Q: What does r²SCAN+rVV10 give for tin iridium sulfide (SnIrS3) (space group P2_1/m, monoclinic)?
A: The absorption of a small sphere in water (400 to 700 nm) is 12 μm²/μm³ and the absorption of a small sphere in water (700 to 1350 nm) is 3.0 μm²/μm³.